Calculated properties

| Crystal | Symmetry | Method | Result |
|---|---|---|---|
| CrFeIr2 | Pmmm, No. 47 | DFT-r2SCAN | Cr 3d partial density of states at the Fermi level per eV per Cr atom 0.38; Fe 3d partial density of states at the Fermi level per eV per Fe atom 0.40; Ir 5d partial density of states at the Fermi level per eV per Ir atom 0.45 |
| BaInGa2 | Pnma, No. 62 | DFT-r2SCAN | Ba 5d partial density of states at the Fermi level per eV per Ba atom 0.41; In 5s partial density of states at the Fermi level per eV per In atom 0.036; In 5p partial density of states at the Fermi level per eV per In atom 0.22; Ga 4s partial density of states at the Fermi level per eV per Ga atom 0.026; Ga 4p partial density of states at the Fermi level per eV per Ga atom 0.33 |
| dhcp aluminium | - | DFT-r2SCAN | Al 3p partial density of states at the Fermi level per eV per Al atom 0.24 |
| Li4Sr2PbSn | Pmm2, No. 25 | DFT-r2SCAN | Sr 4d partial density of states at the Fermi level per eV per Sr atom 0.11; Pb 6s partial density of states at the Fermi level per eV per Pb atom 0.004; Pb 6p partial density of states at the Fermi level per eV per Pb atom 0.17; Sn 5s partial density of states at the Fermi level per eV per Sn atom 0.004; Sn 5p partial density of states at the Fermi level per eV per Sn atom 0.14 |
| BaPtGe2 | Cmcm | DFT-r2SCAN | Ba 5d partial density of states at the Fermi level per eV per Ba atom 0.29; Pt 5d partial density of states at the Fermi level per eV per Pt atom 0.23; Ge 4s partial density of states at the Fermi level per eV per Ge atom 0.030; Ge 4p partial density of states at the Fermi level per eV per Ge atom 0.34 |
| Tm5Mg24 | I-43m | DFT-r2SCAN | Tm 5d partial density of states at the Fermi level per eV per Tm atom 1.64 |
| HfTaGa6 | P4/mmm, No. 123 | DFT-r2SCAN | Hf 5d partial density of states at the Fermi level per eV per Hf atom 0.36; Ta 5d partial density of states at the Fermi level per eV per Ta atom 0.40; Ga 4s partial density of states at the Fermi level per eV per Ga atom 0.008; Ga 4p partial density of states at the Fermi level per eV per Ga atom 0.063 |
| CaFeB | P4/nmm, No. 129 | r²SCAN+rVV10 | Ca 3d partial density of states at the Fermi level per eV per Ca atom 0.39; Fe 3d partial density of states at the Fermi level per eV per Fe atom 1.02; B 2p partial density of states at the Fermi level per eV per B atom 0.12 |
| TiPtZn | P-62m, No. 189 | DFT-r2SCAN | Ti 3d partial density of states at the Fermi level per eV per Ti atom 1.05; Pt 5d partial density of states at the Fermi level per eV per Pt atom 0.14; Zn 3d partial density of states at the Fermi level per eV per Zn atom 0.010 |
| Ni3Pt2Ga2 | C2/m, No. 12 | DFT-r2SCAN | Ni 3d partial density of states at the Fermi level per eV per Ni atom 0.93; Pt 5d partial density of states at the Fermi level per eV per Pt atom 0.33; Ga 4s partial density of states at the Fermi level per eV per Ga atom 0.072; Ga 4p partial density of states at the Fermi level per eV per Ga atom 0.19 |
| Hf6FeSb2 | P-62m | DFT-r2SCAN | Hf 5d partial density of states at the Fermi level per eV per Hf atom 0.61; Fe 3d partial density of states at the Fermi level per eV per Fe atom 0.75; Sb 5s partial density of states at the Fermi level per eV per Sb atom 0.004; Sb 5p partial density of states at the Fermi level per eV per Sb atom 0.049 |
| LaTi2Sn | Cmcm, No. 63 | DFT-r2SCAN | La 5d partial density of states at the Fermi level per eV per La atom 0.37; La 4f partial density of states at the Fermi level per eV per La atom 0.046; Ti 3d partial density of states at the Fermi level per eV per Ti atom 0.50; Sn 5s partial density of states at the Fermi level per eV per Sn atom 0.012; Sn 5p partial density of states at the Fermi level per eV per Sn atom 0.37 |
| Fe4RhPd5 | C2/m, No. 12 | DFT-r2SCAN | Fe 3d partial density of states at the Fermi level per eV per Fe atom 1.15; Rh 4d partial density of states at the Fermi level per eV per Rh atom 0.47; Pd 4d partial density of states at the Fermi level per eV per Pd atom 0.31 |
| MgAu3Zn2 | P4/mmm, No. 123 | DFT-r2SCAN | Au 5d partial density of states at the Fermi level per eV per Au atom 0.049; Zn 3d partial density of states at the Fermi level per eV per Zn atom 0.004 |
| Ca2ReN3 | C2/c, No. 15 | DFT-r2SCAN | Ca 3d partial density of states at the Fermi level per eV per Ca atom 0.059; Re 5d partial density of states at the Fermi level per eV per Re atom 0.26; N 2p partial density of states at the Fermi level per eV per N atom 0.055 |
| MgSb3 | Cmcm, No. 63 | r²SCAN+rVV10 | Sb 5s partial density of states at the Fermi level per eV per Sb atom 0.036; Sb 5p partial density of states at the Fermi level per eV per Sb atom 0.66 |